Q: What does hybrid DFT (HSE06) give for RbIF (I4/mmm)?
A: The enthalpy of formation is -1.85 eV per atom.

Task: estimate the DFT (PBEsol) result for trigonal Fe2Co3Sn (P-3m1).
Answer: enthalpy of formation 0.00 eV per atom

Task: estimate the DFT (LDA) result for cubic MgAu4Sn (F-43m).
Answer: enthalpy of formation -0.17 eV per atom

Task: estimate the PBEsol+D3 result for rhombohedral NaKSe (R-3m).
Answer: enthalpy of formation -0.76 eV per atom

Q: What does DFT (r2SCAN) give for Ta3NbCo2 (Fmm2)?
A: The enthalpy of formation is -0.17 eV per atom.

Q: What does MACE-MPA-0 (machine-learned potential) give for rhombohedral Cd5Be3Se4Te4 (R3m)?
A: The enthalpy of formation is -0.42 eV per atom.

Task: estimate the SevenNet-l3i5 (machine-learned potential) result for La2Ni2Ga (Immm).
Answer: enthalpy of formation -0.50 eV per atom

Task: estimate the hybrid DFT (HSE06) result for tetragonal MnPd8 (I4/mmm).
Answer: enthalpy of formation -0.30 eV per atom